Computed values

AlGa2P3 (#9) | GFN1-xTB (tight binding) (remark: without LO-TO splitting) | highest-frequency Γ mode without LO–TO splitting: 386 cm⁻¹
LiCuIn2Se4 (#82), -3.6% biaxial strain in the (001) plane, other dimensions held | PET-OMAD-S (machine-learned potential) (remark: without LO-TO splitting) | highest-frequency Γ mode without LO–TO splitting: 441 cm⁻¹
NaBiO2 (#166) | LDA (remark: without LO-TO splitting) | highest-frequency Γ mode without LO–TO splitting: 416 cm⁻¹
B2 NbRu (Pm-3m) | GGA-PBE (remark: without LO-TO splitting) | highest-frequency Γ mode without LO–TO splitting: 123 cm⁻¹